Crystal, Case, Theory, Result
"SiH3(NMe2) adsorbed on Ru(0001), with a full layer of H in fcc hollows", "coverage 0.99 × 10¹⁴ cm⁻², molecular state", r2SCAN+rVV10, shortest Si_ads–Ru_surf bond distance 2.37 angstrom; shortest H_ads–Ru_surf bond distance 1.66 angstrom; largest change in d(Si–H) from the free to the adsorbed molecule 0.245 angstrom; largest change in d(Si–N) from the free to the adsorbed molecule 0.045 angstrom; largest change in d(C–N) from the free to the adsorbed molecule 0.014 angstrom
adsorbed cyclo[CH(SiI2)CHCHCHCH] on the Ru/Si-terminated CsCl-type RuSi(110) surface, -, rev-vdW-DF2, smallest bond length between Si of the adsorbate and Ru of the surface 2.35 angstrom; shortest bond from adsorbate Si to surface Si 2.82 angstrom; smallest bond length between I of the adsorbate and Ru of the surface 2.83 angstrom; smallest bond length between C of the adsorbate and Ru of the surface 2.27 angstrom; longest I-Si bond length in the adsorbate 2.64 angstrom; r(Si–C) within the adsorbate 1.95 angstrom